ordered Mg1.5Zn0.5GaPN4 in P1; DD-r2SCANH+SOC; computed energy gap 4.76 eV
Nb2TiMoC4(100) surface in I-4m2, 8.8 Å film; HISS; computed energy gap 0.00 eV
Cu2BiO3 in P2_1/c; hybrid DFT (HSE06) (remark: doubtful); computed energy gap 0.93 eV
ordered Zr2CTe0.5Se0.5 in P-6m2; hybrid DFT (HSE06); computed energy gap 0.00 eV
Ti4Nb4Ir in I4/mmm; HSEsol; computed energy gap 0.00 eV
ordered Cd0.5Hg0.5Te(001) surface in Pnma, 12.1 Å film; hybrid DFT (HSE06); computed energy gap 1.50 eV
ZrRhZnIn(110) surface in F-43m, 4.6 Å film; PBEsol+DMFT; computed energy gap 0.00 eV
La3Pt2Cu4(110) surface in C2/m, 7.9 Å film; hybrid DFT (HSE06); computed energy gap 0.00 eV
CaCoSb2 in P4/nmm, (100) surface, 8.5 Å film; hybrid DFT (HSE06); computed energy gap 0.00 eV
Sc3Si(001) surface in Pnma, 8.4 Å film; hybrid DFT (HSE06); computed energy gap 0.00 eV
MoNiB2(010) surface in P2_1/m, 4.5 Å film; DFT (r2SCAN); computed energy gap 0.00 eV
Hf4Zr2CO2 in C2/m; hybrid DFT (HSE06); computed energy gap 0.00 eV
magnesium selenide (MgSe) in I-43m; DFT (PBEsol); computed energy gap 2.63 eV [experiment: MgSe (zinc blende, F-43m): band gap 4.05 eV (300 K)]
CdHg2SSeTe in Imm2; MS2; computed energy gap 0.00 eV
Hf3SiO8 in Immm; DD-r2SCANH; computed energy gap 5.24 eV
MgAg2SiS4(100) surface in I-42m, 5.5 Å film; HSEsol; computed energy gap 3.41 eV
Mn2FeAl3(101) surface in P4/mmm, 5.4 Å film; DFT (r2SCAN); computed energy gap 0.00 eV
Cd2SnS2Se(11-20) surface in P3m1, 7.9 Å film; HISS; computed energy gap 1.54 eV
Hf4Ta3MoNb4 in I4mm; TM; computed energy gap 0.00 eV
LaIrGe2 in Cmcm, (001) surface, 8.7 Å film; DFT (PBEsol); computed energy gap 0.00 eV
BiSF in P6_3mc; hybrid DFT (HSE06); computed energy gap 2.34 eV
PdNi5 in P-6m2; HISS; computed energy gap 0.00 eV
PtAg4Cu3 in Pmmm; AM05; computed energy gap 0.00 eV
WRh2Co, (100)-oriented slab, about 8 Å thick ({0001} on the underlying hexagonal axes); GAM; computed energy gap 0.00 eV
Rh2Cu2Zn3 in R-3m; DFT (PBEsol); computed energy gap 0.00 eV
Ti5V7 in P-3m1; hybrid DFT (HSE06); computed energy gap 0.00 eV
Ta2IrAl3 in P6_3/mmc; BEEF-vdW; computed energy gap 0.00 eV
RbNaZnS2 in C2/c; MS1; computed energy gap 3.06 eV
InAl8 in I4/mmm, (001) surface, 4.0 Å film; hybrid DFT (HSE06); computed energy gap 0.00 eV
magnesium orthogermanate (Mg2GeO4) in Pbam, (010) surface, 4.5 Å film; DFT (r2SCAN); computed energy gap 3.47 eV [experiment: Mg2GeO4 (spinel, Fd-3m): optical gap 5.1 eV (film, spectroscopic ellipsometry)]
Ga2AsBi(110) surface in I-42d, 14.9 Å film; HSE12s+SOC; computed energy gap 0.57 eV
B4PAs2Sb in R3m, (11-20) surface, 3.4 Å film; hybrid DFT (HSE06); computed energy gap 2.04 eV